Task: estimate the r2SCAN+rVV10 result for RuCo2Sc8 (C2/m, monoclinic).
Answer: density 4.55 g/cm³, energy above competing phases 42 meV/atom, cohesive energy 4.78 eV/atom and states at Fermi level 1.04 per eV per atom